Compound & System & Functional & Remark & Energy of the activated complex relative to the reactant in the gas phase [eV] \\
\hline
surface reaction HCOOH_ads → COOH_ads + H_ads on Ir(111) with 2.9 × 10¹⁴ cm⁻² of preadsorbed PF$_3$ & lateral cell area: 1.03 nm² & optB88-vdW//rev-vdW-DF2 & the same calculation in rev-vdW-DF2 missed its lab check on clean surfaces' barriers; any barrier to entering the layer is left out & -0.16 \\
surface reaction MoI$_4$_ads → MoI$_3$_ads + I_ads on Mo(110) with 10.7 × 10¹⁴ cm⁻² of preadsorbed O & lateral cell area: 1.12 nm² & optB88-vdW//rev-vdW-DF2 & the same calculation in rev-vdW-DF2 missed its lab check on clean surfaces' barriers; the layer has a lower arrangement that the search missed; the saddle has no imaginary mode on a rigid slab; the layer rearranges into a higher form than its reference, and a lower one may exist & -2.42 \\
breakdown of (CH3)2NNH2* into N(CH3)2* and NH2* on an Ru(0001) surface carrying a preadsorbed O layer of 9.8 atoms per nm² & lateral cell area: 1.02 nm² & RPBE//rev-vdW-DF2 & any barrier to entering the layer is left out & 0.28 \\
the reaction CH3CH2I* → C2H5* + I* on Rh(111) precovered with 5.0 I per nm² & 1.01 nm² cell & r²SCAN+rVV10//rev-vdW-DF2 & the same calculation in rev-vdW-DF2 missed its lab check on clean surfaces' barriers; any barrier to entering the layer is left out; the slab's lower magnetic state isn't used & 0.05 \\